| compound | space group | case | method | mean atomic volume [Å3/atom] |
|---|---|---|---|---|
| Pd6GeBi | R-3m, no. 166 | under biaxial strain of -1.5% in the (0001) plane | GGA-PBE | 16.4 |
| AgScTa2O7 | P4/mmm | - | GGA-PBEsol | 13.8 |
| AgCu2Sn | Amm2, no. 38 | under biaxial strain of -1% in the (100) plane | SevenNet-0 (machine-learned potential) | 16.1 |
| Cd2Mn2SeTe3 | Cm, no. 8 | under biaxial strain of +4.5% in the (001) plane | SevenNet-0+D3(BJ) (machine-learned potential) | 31.4 |
| Al8P3As5 | Pm, no. 6 | - | DFT-LDA | 21.4 |
| SiSn | Pmma | -1.2% biaxial strain in the (100) plane | PET-MAD-S 1.6 (machine-learned potential) | 26.6 |
| Cs2Tl2Br3Cl3 | Fmm2, no. 42 | +0.8% axial strain in the [010] direction | GGA-PBEsol | 36.1 |
| ReCl6 | R-3, no. 148 | at p = 2 GPa | r²SCAN+rVV10 | 21.8 |